{"compound": "Hf2ZrNbN4", "space_group": "Pmm2", "system": "neutral Nb-on-Zr antisite, 32-atom cell, from the pure elements", "method": "DFT-HSE06", "remark": "doubtful: it includes the strain energy of another functional's geometry", "energy of formation [eV]": 1.46}
{"compound": "LaNi6Si4", "space_group": "P-6m2", "system": "gallium substituting for silicon (9-fold site), 1 of 12 replaced", "method": "TM", "remark": "doubtful: it includes the strain energy of another functional's geometry", "ΔE_sub [eV]": 0.90}
{"compound": "NaHgPbSb", "space_group": "F-43m", "system": "tin substituting for antimony, 1 of 8 replaced", "method": "r²SCAN+rVV10", "remark": "doubtful", "ΔE_sub [eV]": 0.50}
{"compound": "CaCu4Si3", "space_group": "P4/mmm", "system": "bismuth substituting for silicon (5-fold site), 1 of 12 replaced", "method": "DFT-PBEsol", "ΔE_sub [eV]": 0.78}
{"compound": "La2BiO2", "space_group": "I4/mmm", "system": "yttrium substituting for bismuth, 1 of 5 replaced", "method": "DFT-r2SCAN", "mean dopant-site bond length (CN = 20) [Å]": 3.894, "volumetric strain based on volume per atom [%]": 5.252}
{"compound": "YAu3Ga2(100) surface", "space_group": "C2/m", "system": "d_slab = 7.6 Å", "method": "DFT-r2SCAN", "surface energy σ [J m⁻²]": 1.10}
{"compound": "TiCoPtGa(100) surface", "space_group": "I-4m2", "system": "d_slab = 9.6 Å", "method": "DFT-HSE06", "workfunction [eV]": 4.27}
{"compound": "Cu2CdSnS2Se2", "space_group": "Fmm2", "system": "iodine substituting for selenium, 1 of 8 replaced", "method": "DFT-HSE06", "computed widest band gap in the vicinity of the Fermi level [eV]": 0.609, "computed energy separation between the highest filled and lowest empty states [eV]": 0.000}